Computed values

1. Li₂TiO₃ in C2/c: r2SCAN (remark: the crystal is unstable) lower limit of the electrochemical stability window vs. Li 0.43 V, voltage window width ΔV (vs. Li) 3.18 V
2. CuSiO₃ in Pmma: r2SCAN lower limit of the electrochemical stability window vs. Li 2.93 V, theoretical Li capacity of the first reduction plateau 192 mAh/g
3. Li2MgF4 in Imma, metal: Li: r2SCAN lower limit of the electrochemical stability window vs. Li 0.59 V, theoretical Li capacity of the first reduction plateau 469 mAh/g, upper limit of the electrochemical stability window vs. Li 6.34 V, first-step Li extraction capacity 469 mAh/g
4. CsFeF6 in R-3, metal: Li: r2SCAN+U lower limit of the electrochemical stability window vs. Li 5.81 V, theoretical Li capacity of the first reduction plateau 155 mAh/g
5. Sc₇U₂S₁₀ in Pm, metal: Li: r2SCAN+rVV10 lower limit of the electrochemical stability window vs. Li 0.98 V, theoretical Li capacity of the first reduction plateau 24 mAh/g
6. Cu₂PO₄ in I-42m, metal: Li: vdW-DF3-opt2 lower limit of the electrochemical stability window vs. Li 3.46 V, theoretical Li capacity of the first reduction plateau 121 mAh/g